Computed values

An O atom (of a hydroxyl; neighbours Zn at 2.07 Å (which has 4 O), In at 2.17 Å (6 O), In at 2.29 Å (6 O); H at 0.991 Å; 0.99 Å from the defect) at interstitial H (charge -1; as a hydroxyl; nearest metals In at 2.5 Å, In at 2.5 Å, In at 2.8 Å, Zn at 2.8 Å and In at 3.0 Å) in amorphous InGaZnO$_{4}$ generated with a cooling rate of 270 K/ps was studied in HSE06 on r2SCAN geometries (remark: such values missed their lab check; a learned potential made the glass; metals trap two of the electrons, and in HSE06 such forms are almost never as stable as charge +1), where its quadrupole coupling C_Q of ¹⁷O equals -5.47 MHz and its field-gradient asymmetry η equals 0.26. An ordered monolayer of the carboxylic acid C7H6O2 (R-COOH → RCOO* + H*, R = phenyl, H* on a surface anion) on uncoated Cu$_{2}$O(111) substrate (3.23 molecules/nm², 1 per cell) was studied in BEEF-vdW on rev-vdW-DF2 geometries (remark: this kind of calculation missed its lab check; such changes were mostly too negative; a non-stoichiometric surface may be more stable; protons moved, so the layer isn't quite the equation's product; includes a rearrangement of the surface), where its change in work function on coating (the step in the vacuum level, with no band bending) equals -1.73 eV. Within one-shot HSE06 on r2SCAN+rVV10 orbitals and geometries, a free-standing HfO$_{2}$ slab (parent phase: monoclinic P21/c, orientation: (110), cation layers: 8) (H$_{2}$O coverage of 5 per 38 Å² on each side) (remark: this method missed its lab check; some molecules are loosely bound and turn easily; sensitive to the arrangement of H; the k-mesh can miss a band edge) is found to have an ionisation energy (from the bulk band edge, mean of both faces) of 7.43 eV. A surface Ru atom (bonded to 9 Ru, and to I and Hf of the adsorbate; 1.1 Å below the adsorbate-free surface's top heavy atom; one of 2 alike) beside intact adsorbed HfI4 on Ru(0001), with a quarter layer of O in hcp hollows (2×2) (coverage 0.99 per nm²) was studied in r2SCAN+rVV10 (remark: partly dissociated, with a bond stretched by over 18%; a bond of the surface opens), where its shortest bond length Ru-Ru equals 2.60 Å, its longest bond length Ru-Ru equals 2.82 Å, its bond length Ru-I (to the adsorbate) equals 2.81 Å and its bond length Ru-Hf (to the adsorbate) equals 3.08 Å. the fcc-Rh(111)/C49-ZrSi$_{2}$(001) interface (from bottom to top, interface supercell of 17:4 surface cells, strain no more than 2.2%, close-packed rows 11° off those of the crystal before) was studied in PBEsol + Landauer transport (remark: the same calculation in r2SCAN missed its lab check on sharp joins of pure metals; an idealized interface; may not be converged), where its specific resistance equals 3.39 fΩ m², its mean electron reflection probability (incident from the lower Rh) equals 90.7 %, its mean electron reflection probability (incident from the upper ZrSi2) equals 46.1 % and its Landauer conductance per area equals 0.2020 ×10¹⁵ S/m². antipolar orthorhombic (Pbca) ZrO2 with Si on 6.25% of the cation sites (clamped to the polar phase's (111) plane at -3% biaxial strain, in its own lowest orientation, one quasi-random Zr30Si2O64 cell) was studied in DFT (LDA) (remark: not checked against measurements), where its shortest edge of the pseudocubic cell equals 4.921 Å, its middle edge of the pseudocubic cell equals 4.967 Å and its longest edge of the pseudocubic cell equals 5.138 Å. an isolated pair of neutral Cu and Xe atoms (lowest electronic state found, positive if the Xe end is positive) was studied in scalar-relativistic r2SCAN, where its dipole moment (0.3 Å apart) equals -1.50 D, its dipole moment (0.35 Å apart) equals 0.45 D, its dipole moment (0.4 Å apart) equals -1.07 D, its dipole moment (0.45 Å apart) equals 0.27 D, its dipole moment (0.5 Å apart) equals -0.36 D and its dipole moment (0.6 Å apart) equals -2.20 D. Within LAK + Boltzmann transport with a constant mean free path, AlC$_{3}$Nb$_{4}$ MAX phase (r2SCAN lattice parameters and atomic positions) (remark: not checked against measurements) is found to have a transverse orbital magnetoresistance Δρ/ρ (averaged over three axes, with field times mean free path at 100 T nm) of 1.7 %, a transverse orbital magnetoresistance Δρ/ρ (averaged over three axes, with field times mean free path at 1000 T nm) of 45 %, a longitudinal orbital magnetoresistance Δρ/ρ (averaged over three axes, with field times mean free path at 100 T nm) of 0.81 % and a longitudinal orbital magnetoresistance Δρ/ρ (averaged over three axes, with field times mean free path at 1000 T nm) of 11 %. Within ωB97M-V//r2SCAN+rVV10, ZnMe2 adsorbed on hydroxylated bixbyite In2O3(111), with 3.4 bridging OH per nm² (molecular adsorption, coverage 0.56 nm⁻²) (remark: not checked against measurements; at best metastable, as a reacted form is lower in r2SCAN+rVV10) is found to have an adsorption energy (negative if bound) of -1.02 eV. Zn on Ge's site in GeSi3 (P-4m2) (an ordered alloy) was studied in DD-RSH-CAM, where its distance from the Zn atom to its nearest neighbour, Si (charge 0) equals 2.36 Å, its displacement of the Zn atom from the lattice site (charge 0) equals 0.10 Å, its distance from the Zn atom to its nearest neighbour, Si (charge -1) equals 2.36 Å, its displacement of the Zn atom from the lattice site (charge -1) equals 0.04 Å, its distance from the Zn atom to its nearest neighbour, Si (charge -2) equals 2.36 Å and its displacement of the Zn atom from the lattice site (charge -2) equals 0.01 Å. The close-packed A-step edge (square microfacet) on the (111) face of CoSi$_{2}$ (fluorite structure, unreconstructed, full Si-Co-Si trilayer termination, single-layer step on vicinal (112), terrace width 8.7 Å, most stable edge in PBEsol at midpoint chemical potentials, lowest-coordinated edge atom 5-fold Si, 1 excess Si per period relative to bulk and terraces) was studied in DFT-PBEsol (remark: such dipoles came out smaller than the few measured ones), where its step dipole moment per period (positive if it lowers the work function) equals 0.287 D. Within r2SCAN on r2SCAN+rVV10 geometries, a surface Ni atom (bonded to 4 Si, and to Ga of the adsorbate; 0.1 Å below the adsorbate-free surface's top heavy atom) beside reacted GaMe3 (split into CH3Ga (on Ni and Si) and 2 × CH3 (on Si)) on clean NiSi(010) (Pnma setting, b the shortest axis) (0.89 nm⁻² coverage) (remark: the thin slab distorts; the surface is metastable, as it has a lower form; other products may be lower) is found to have a Bader charge of Ni (ground state) of -0.68 e and a Bader charge of Ni (with the core hole, counting its charge) of -0.26 e.